First-principles data

Formula & Space group & Case & Functional & Remark & Ca 2p XPS chemical shift vs. Ca on the Ga site (q = -1) [eV] \\
\hline
beta-Ga$_2$O$_3$ & C2/m & calcium–fluorine defect pair (Ca$_{Ga}$–F$_{O}$), charge 0, on the O site with 3 Ga at 1.84 to 1.94 Å and the Ga site with 6 O at 1.94 to 2.07 Å, atom: Ca with 5 O at 2.15 to 2.31 Å and 1 F at 2.25 Å, part of the defect & PBEsol ΔSCF on r²SCAN geometries & such values missed their lab check, which had only other elements & 0.82 \\